At the optB86b-vdW level, tetragonal carbon dioxide (CO2) (space group P42/mnm) shows a ΔEf of -1.37 eV atom⁻¹.

According to r2SCAN, tetragonal Rh2VGe (space group I4/mmm) has a ΔEf of -0.54 eV atom⁻¹.

According to r2SCAN, TaRhZn (space group P4/nmm) has a ΔEf of -0.35 eV atom⁻¹.

At the r2SCAN level, trigonal TlCrTe2 (space group P-3m1) shows a ΔEf of -0.45 eV atom⁻¹.

At the r2SCAN level, monoclinic MgB13H11 (space group C2/m) shows a ΔEf of -0.24 eV atom⁻¹.

According to r2SCAN, W2RuC (space group Amm2) has a ΔEf of 0.02 eV atom⁻¹.

At the r²SCAN+rVV10 level, monoclinic FeP3N6 (space group C2) shows a ΔEf of -0.44 eV atom⁻¹.

At the r2SCAN level, W3C2 (space group Amm2) shows a ΔEf of -0.07 eV atom⁻¹.